| formula | space group | functional | r2SCAN band gap without spin-orbit coupling [eV] | expt. |
|---|---|---|---|---|
| monoclinic Bi2GeO5 | C2/c | r2SCAN | 3.11 | Bi2GeO5 (orthorhombic, Cmc21): optical gap = 3.35 eV (powder, nanostructure, from absorption edge near 370 nm, nanosheet microflowers, UV-vis diffuse reflectance) |